[DD-PBE0 on HSE06 geometries] GaN, Li substituting for Ga adjacent to F substituting for N, charge +1, spin 1/2, about Cs symmetry, nucleus: Ga with 4 N at 1.92 to 1.96 Å, 1.95 Å from the atom with the most spin, mean of 2 alike: quadrupole coupling eQVzz/h of ⁶⁹Ga = 15.5 MHz, net spin on the atom (in its Voronoi cell) = -0.006 electrons